First-principles data

bare Cu(111) surface relative to amorphous SiO2 with 4.1 OH nm⁻², initial uptake of HfI4 after the inhibitor pyridine (100 Pa; a full layer wherever it stays), precursor at 10 Pa by transition-state theory on r2SCAN+rVV10 (no better than guessing on published processes) (remark: this method missed its lab check on sticking probabilities; first steps on ideal surfaces, not a film's selectivity; one patch of a glass that a learned potential made; the reference surface relaxed to a lower form; the slab has a lower form; this approach missed its lab check on selectivity; uptake on Cu(111) is rough) -> log10[uptake rate on Cu(111) / uptake rate on SiO2] at 350 °C 0.0